Computed values

crystal & system & theory & remark & ΔH_diss(298 K) of the bond [kJ mol⁻¹] \\
\hline
the gas-phase reaction Cu(dmp) → Cu + dmp & dmp: 3-dimethylaminopropyl & CCSD(T)//PBE0-D3(BJ) & not checked against measurements; the program warned about an electronic state & 277.3 \\